Cd2SnGeO6 [R3] by PBEsol0 → calculated band gap 3.2 eV
LiCuBr2, two-dimensional (2D) nanosheet, -1% in-plane uniaxial strain perpendicular to the shortest lattice vector by HSE06+D3(BJ) → calculated band gap 4.1 eV